We ran one-shot HSE06 on r2SCAN+rVV10 orbitals and geometries on an unsupported 8-cation-layer (110) slab cleaved from ferroelectric o-HfO2 (Pca21) (polar axis [001], 1 added O (peroxo) per side per 36 Å² cell) (remark: this method missed its lab check; the k-mesh can miss a band edge) and found that its ionisation energy (from the bulk band edge, mean of both faces) is 8.18 eV.
We ran r2SCAN+rVV10 on a free-standing (100) slab of antipolar orthorhombic (Pbca) Hf0.5Zr0.5O2 with 6 cation layers (indexing cell: 10.0 × 5.2 × 5.1 Å, cation order: alternating Hf/Zr planes, HCl coverage: 2 per 27 Å² cell on each face) (remark: the same calculation in HSE06 missed its lab check; sensitive to the arrangement of H; the k-mesh can miss a band edge) and found that its ionisation energy (from the bulk band edge, mean of both faces) is 8.86 eV.
We ran r2SCAN+rVV10 on a free-standing (111) film of 4 cation layers cut from brookite (Pbca) TiO2 (indexed on a 9.2 × 5.4 × 5.1 Å cell, with 4 H2O taken up on each face per 74 Å² cell) (remark: not checked against measurements; sensitive to the arrangement of H; the k-mesh can miss a band edge) and found that its ionisation energy (mean of both faces) is 6.75 eV, its electron affinity (mean of both faces) is 3.86 eV and its calculated band gap (counting any surface states) is 2.88 eV.